r²SCAN+rVV10//rev-vdW-DF2 run on an adlayer of (CH3)3CN on Mo/Si-terminated tetragonal MoSi2(110), 1.61 nm² cell (remark: not checked against measurements) finished: average formation energy per adsorbate at a coverage of 0.6 nm⁻², relative to gas-phase CH4, NH3 and H2 = 1.49 eV, average formation energy per adsorbate at a coverage of 1.2 nm⁻², relative to gas-phase CH4, NH3 and H2 = 1.54 eV, average formation energy per adsorbate at a coverage of 1.9 nm⁻², relative to gas-phase CH4, NH3 and H2 = 1.59 eV, average formation energy per adsorbate at a coverage of 2.5 nm⁻², relative to gas-phase CH4, NH3 and H2 = 1.79 eV, average formation energy per adsorbate at a coverage of 3.1 nm⁻², relative to gas-phase CH4, NH3 and H2 = 2.02 eV